Simulation summary

formula	space group	theory	remark	result
hexagonal LaZrCu2Ga2	P-6m2	PET-MAD-S 1.6 (machine-learned potential)	-	formation enthalpy -0.54 eV per atom
trigonal Pb2CdS2Se	P-3m1	r²SCAN	-	harmonic mean of the directional hole effective masses 0.479 m_e
monoclinic InGaSSe2	Cc	r²SCAN	doubtful	harmonic mean of the directional hole effective masses 1.215 m_e
hexagonal Sr2NiAl2Ga	P-6m2	MACE-MPA-0 (machine-learned potential)	-	formation enthalpy -0.27 eV per atom